When the (111) surface of Sc3Sn (space group Pm-3m) (10.3 Å film) is calculated with LDA, the density of states N(E) averaged over approximately EF ± 0.2 eV is 1.908 states/eV per atom.
When a sheet of tolbachite (CuCl2) (1 ML) is calculated with PBEsol+D3(BJ), the density of states N(E) averaged over approximately EF ± 0.2 eV is 1.119 states/eV per atom and the largest on-site spin moment is 0.000 μB.